{"formula": "parallel bilayer of CdI2-type PbCl2 on InSe sliding from AbbA BcA to AbbA CaB stacking", "case": "site letters run upward, cations lowercase and anions uppercase, layers constrained to equal in-plane lattice constants", "xc": "optB86b-vdW", "remark": "not checked against measurements", "in-plane lattice parameter a [Å]": 4.086, "Δ(V_vac,top − V_vac,bottom) [mV]": -54.8, "2D ferroelectric polarization (half the magnitude of the out-of-plane dipole change per area on switching) [pC/m]": 0.243}
{"formula": "sublimation Zn2(S2CNEt2)4(s) → Zn2(S2CNEt2)4(g)", "case": "molecular solid, P21/c, 2 f.u. per primitive cell", "xc": "PBE0-D4//rev-vdW-DF2", "remark": "the same calculation in rev-vdW-DF2 missed its lab check on differences between like compounds", "sublimation energy excluding zero-point and thermal contributions [kJ/mol]": 224.5, "solid-to-gas enthalpy change at 298 K [kJ/mol]": 220.3, "D4 contribution to ΔE_sub (static) [kJ/mol]": 219.9}
{"formula": "InGaZnO4 with an amorphous structure", "case": "O atom (bonded to 3 In and 1 Zn; 2.71 Å from the defect) at an O vacancy (charge 0; the missing O was bonded to 3 In and 1 Zn; nearest metals In at 1.7 Å, Zn at 1.7 Å, In at 2.3 Å, In at 2.6 Å and Ga at 3.6 Å)", "xc": "r2SCAN meta-GGA", "remark": "such values missed their lab check; a learned potential made the glass", "¹⁷O quadrupole coupling constant (C_Q) [MHz]": 2.73, "EFG asymmetry parameter η": 0.61}
{"formula": "interstitial O in amorphous In-Zn oxide (In:Zn = 1:5)", "case": "at a site where it rests at charge 0 as a peroxide ion, with O bonded to In at 2.19 Å, Zn at 2.32 Å, and O bonded to Zn at 1.99 Å, Zn at 2.02 Å, In at 2.34 Å, Fermi level at the conduction band minimum, against ½O2", "xc": "DD-PBE0", "remark": "a learned potential made the glass; not checked against measurements, and a related check on crystals missed; one site in one model; includes a lasting rearrangement of the glass", "formation energy at charge 0 [eV]": 0.81}
{"formula": "CH3OH adsorbed on Mo(110) with an F precoverage of 7.1 nm⁻²", "case": "surface cell area 1.12 nm²", "xc": "optB88-vdW//rev-vdW-DF2", "remark": "the same calculation in rev-vdW-DF2 missed its lab check on clean surfaces", "adsorbate binding energy (negative = attractive) [eV]": -0.98, "change in adsorbate binding energy from the clean surface (positive = weakened, negative = strengthened) [eV]": -0.11}
{"formula": "the reaction Ti(N(CH3)2)2Cl2* → Ti(N(CH3)2)2Cl* + Cl* on N/Ti-terminated TiN(100)", "xc": "harmonic transition-state theory on r²SCAN+rVV10//rev-vdW-DF2", "remark": "the same calculation in rev-vdW-DF2 missed its lab check on barriers", "log10 of the rate constant of the forward reaction in s⁻¹ at 200 °C": 1.2, "log10 of the rate constant of the forward reaction in s⁻¹ at 300 °C": 3.3, "log10 of the rate constant of the forward reaction in s⁻¹ at 400 °C": 4.9, "base-10 logarithm of the per-site reverse rate constant in s⁻¹ at 300 °C and unit coverages": 10.0, "log10 of the reactive sticking probability at 300 °C": 0.0}
{"formula": "GaN:Zn,O (layered hexagonal, planarity enforced, Zn = 2.08% of cations, O = 2.08% of anions)", "case": "unstressed, disorder represented by a single Ga47ZnN47O quasirandom cell", "xc": "DFT-LDA", "remark": "not checked against measurements", "unit-cell parameter a [Å]": 3.279, "lattice parameter c [Å]": 4.677}
{"formula": "polar orthorhombic (Pca21) Hf0.5Zr0.5O2 with Ga on 12.5% of the cation sites and compensating vacancies on 3.12% of the O sites", "case": "(111) film at 0% biaxial strain, one quasi-random Hf14Zr14Ga4O62 cell, single domain, axis 1 the long one and 3 along the polarization as counted from fluorite", "xc": "r²SCAN+rVV10", "remark": "not checked against measurements", "piezoelectric coefficient e33 [C m⁻²]": -1.29, "piezoelectric coefficient e31 [C m⁻²]": -1.53, "piezoelectric coefficient e32 [C m⁻²]": -1.58, "piezoelectric coefficient e15 [C m⁻²]": -0.15, "piezoelectric coefficient e24 [C m⁻²]": 0.58}
{"formula": "HfSiO4", "sg": "I41/amd", "case": "vacancy of Si, charge -1, spin 1/2, about C1 symmetry, nucleus: Hf with 8 O at 1.95 to 2.36 Å, 4.26 Å from the atom with the most spin", "xc": "DD-PBE0 on HSE06 geometries", "remark": "the isotropic part lacks core polarization", "¹⁷⁷Hf isotropic hyperfine parameter a_iso [MHz]": 6.45, "¹⁷⁷Hf dipolar HFC A_dip (A∥ = A_iso + 2A_dip) [MHz]": 0.57}
{"formula": "SiMe3F adsorbed on bare α-Al2O3(0001)", "case": "0.73 intact molecules per nm²", "xc": "r²SCAN+rVV10", "remark": "not checked against measurements; at best metastable, as a reacted form is lower in r2SCAN+rVV10", "electronic adsorption energy ΔE_ads, exothermic negative [eV]": -1.39}
{"formula": "CH3C(CH2)C(CH3)CH3/Ru(10-11)", "xc": "r²SCAN+rVV10//rev-vdW-DF2", "remark": "the same calculation in rev-vdW-DF2 missed its lab check", "formation energy referenced to gas-phase CH4 and H2 [eV]": 3.33}
{"formula": "solid Al3(C4H9O)3Cl6 (C4H9O has SMILES CCCC[O-])", "case": "P-1 molecular crystal, primitive cell of 4 formula units, disorder represented by an ordered model", "xc": "rev-vdW-DF2", "mean Al–Cl bond distance [Å]": 2.119, "mean Al–O bond distance [Å]": 1.825, "smallest intermolecular H–H separation [Å]": 2.09, "closest approach of chlorine and hydrogen atoms in different molecules [Å]": 2.74, "closest approach of carbon and hydrogen atoms in different molecules [Å]": 2.77, "closest approach of chlorine and aluminum atoms in different molecules [Å]": 3.99}
{"formula": "the gas-phase ligand exchange GeH4 + AlCl3 → GeH3Cl + AlHCl2", "xc": "ωB97M-V//ωB97X-D3(BJ)", "Eckart tunneling coefficient of the highest-lying transition state at 100 °C": 1, "Eckart tunneling coefficient of the highest-lying transition state at 200 °C": 1, "Eckart tunneling coefficient of the highest-lying transition state at 300 °C": 1, "Eckart tunneling coefficient of the highest-lying transition state at 400 °C": 1}
{"formula": "the reaction CH3* → CH2* + H* on Al-terminated RuAl(100) precovered with 7.4 CH3 per nm²", "case": "1.07 nm² cell", "xc": "harmonic transition-state theory on optB88-vdW//rev-vdW-DF2", "remark": "the same calculation in rev-vdW-DF2 missed its lab check on clean surfaces' barriers", "base-10 logarithm of the per-site reverse rate constant in s⁻¹ at 300 °C and unit coverages": 4.0}
{"formula": "vanadium(III) bromide", "sg": "#148", "xc": "rev-vdW-DF2", "remark": "not checked against measurements; open d shells are described poorly without a U", "E_form (from solid V and Br₂ gas) [eV per atom]": -1.13}
{"formula": "solid Mo(iPr-amd)(C5Me5)(CO)2", "case": "crystalline molecular solid, Pnma symmetry, primitive-cell Z = 4", "xc": "rev-vdW-DF2", "ρ_calc [g/cm³]": 1.390, "smallest unit cell dimension [Å]": 8.892, "lattice constant along the cell axis of intermediate length [Å]": 14.030, "largest unit cell dimension [Å]": 16.409}